DFT results

tungsten monocarbide (space group Fm-3m), ISPIN = 1 / r2SCAN / ΔH_f 0.32 eV/atom [experiment: WC (simple hexagonal metal sublattice, P-6m2): formation enthalpy -41 kJ/mol (298 K)]
Y2AgAlO5 (space group P-6m2) / r2SCAN / shear modulus G 38 GPa / elastic modulus 104 GPa
hafnium tungstate (space group C2/m) / r2SCAN / net magnetization 0.00 Bohr magnetons per atom
RuTa4N3 (space group P-6m2), (10-10) surface plane / r2SCAN / surface energy σ 2.63 J m⁻²
HfZr2 (space group P6/mmm) / r2SCAN / net magnetization 0.00 Bohr magnetons per atom
La3ScMo8Al16 (space group I4/mmm) / r2SCAN / bulk elastic modulus 133 GPa
ordered Mg0.2Zn0.8O (space group P21) / r²SCAN+rVV10 / ΔH_f -1.91 eV/atom
Pd6In2B (space group P63mc) / PBEsol / shear modulus G 52 GPa / elastic modulus 141 GPa
Co4BeGeB2 (space group I4/mcm) / r2SCAN / ΔH_f -0.23 eV/atom
Mn6TiO8 (space group Fm-3m) / r2SCAN / volume 11.3 Å3/atom
K2Pd (space group Fm-3m) / r²SCAN+rVV10 / net magnetization 0.00 Bohr magnetons per atom
cadmium aluminum oxide (space group R-3m), (10-11) surface plane / r2SCAN / VBM depth below vacuum 5.81 eV